First-principles data

When an ordered monolayer of the thiol C6H6S (R-SH → RS* + H*, R = phenyl, H* on a surface anion) on bare wurtzite ZnO(10-10) (coverage 2.39 molecules nm⁻², 2 per surface cell) is calculated with rev-vdW-DF2 (remark: this kind of calculation missed its lab check; such tilts were far too large), the avg. tail tilt vs. surface normal is 78 °. We ran rev-vdW-DF2 on an ordered monolayer of C6H6O (R-OH → RO* + H*, R = phenyl, H* on a surface anion) on bare monoclinic ZrO2(001) (2.48 molecules per nm², 2 per cell) (remark: this kind of calculation missed its lab check; such tilts were far too large) and found that its avg. tail tilt vs. surface normal is 5 °.